Simulation summary

Crystal	Symmetry	Case	Method	Remark	Computed E_LUMO − E_HOMO at tensile strain ε = 0% (0 in case of carrier doping by the impurity) [eV]	Computed E_LUMO − E_HOMO at tensile strain ε = 1% (0 in case of carrier doping by the impurity) [eV]	Computed E_LUMO − E_HOMO at tensile strain ε = 2.5% (0 in case of carrier doping by the impurity) [eV]	Computed E_LUMO − E_HOMO at tensile strain ε = 5% (0 in case of carrier doping by the impurity) [eV]	Computed E_LUMO − E_HOMO at tensile strain ε = 7.5% (0 in case of carrier doping by the impurity) [eV]	Computed E_LUMO − E_HOMO at tensile strain ε = 10% (0 in case of carrier doping by the impurity) [eV]
gallium mononitride	#186	periodically ordered alloy containing 1 In_Ga per 4 Ga lattice sites, hexagonal wurtzite, P3m1-symmetric Ga₃InN₄ cell with no net charge, containing pure In (0001) atomic layers, stretched along [0001], free of lateral and shear stress	DFT (r2SCAN)	on a k-mesh that may miss the band edges	1.06	0.98	0.85	0.60	0.33	0.00